First-principles data

Within r²SCAN, a Ga atom (neighbours O at 1.80, 1.83 and 1.90 Å; H at 1.64 Å; nearest metal Zn at 3.07 Å; 1.64 Å from the defect) at an O vacancy holding two H (charge +2; as one H on metal and a hydroxyl; the missing O was bonded to 2 Ga and 1 Zn; nearest metals Ga at 1.8 Å, Zn at 1.9 Å, Ga at 2.4 Å, In at 2.8 Å and Zn at 3.6 Å) in amorphous InGaZnO₄ generated with a cooling rate of 270 K/ps (remark: not checked against measurements; a learned potential made the glass; includes a lasting rearrangement of the glass; without the cell's charged background, about 0.2 eV higher per unit of positive charge; with the core hole its sign may differ) is found to have an initial-state Ga 1s binding-energy shift (relative to its element's mean in the defect-free film) of 0.40 eV and an initial-state Ga 1s binding-energy shift (relative to the same atom without the defect) of -0.08 eV.